Simulation summary

crystal & space group & case & method & remark & result & lab value \\
\hline
high quartz (SiO2) & - & uniaxial [0001] strain of -1.2% & GW (G₀W₀@PBE) & - & computed Eg 8.76 eV & unstrained SiO2 (phase not stated): band gap = 9.0 eV (indirect) \\
Na2SiAsP & Ima2, No. 46 & - & HSE & - & formation energy -0.45 eV/atom & - \\
Fe7Zr4Ge6 & Im-3m, No. 229 & under biaxial strain of +4.5% in the (001) plane & GGA-PBEsol & doubtful & total magnetic moment per atom 0.34 Bohr magnetons per atom & - \\
Sc2MgSe4 & P-42m, No. 111 & - & GGA-PBEsol & - & average electron effective mass 1.22 m_e & - \\